DFT results

Task: estimate the DD-r²SCAN result for Si on Ga's site next to interstitial H in zinc-blende GaP (F-43m) (in its lowest form at each charge) (remark: the pair may not be bound; not checked against measurements).
Answer: (2+/0) level relative to the valence band maximum 0.58 eV, ∂(ε(+2/0) − E_VBM)/∂P -35 meV/GPa and pressure coefficient of the (+2/0) transition level relative to the conduction band, as depth below the CBM 17 meV/GPa